Compound; Symmetry; Functional; Result
Al2Te3Se2; Cm; DFT-r2SCAN; "mean distance from Se to its 3 nearest neighbours 2.706 Å; mean distance from Te to its 3 nearest neighbours 2.708 Å"
ScYRb2Se3S; Pm; DFT-HSE06; "mean distance from Se to its 3 nearest neighbours 2.811 Å; mean distance from S to its 3 nearest neighbours 2.722 Å"
SnInAgTe2Se2; P1; DFT-HSE06; mean distance from Se to its 3 nearest neighbours 2.629 Å
ordered AuGaSe0.5S1.5; Cm; DFT-r2SCAN; "mean distance from Se to its 3 nearest neighbours 2.460 Å; mean distance from S to its 3 nearest neighbours 2.345 Å"
SnZn2SeS3; Cm; DFT-HSE06; "mean distance from Se to its 3 nearest neighbours 2.491 Å; mean distance from S to its 3 nearest neighbours 2.377 Å"
ordered Zr0.5Ti0.5SeS; P2/m; r²SCAN+D3(BJ); mean distance from Se to its 3 nearest neighbours 2.628 Å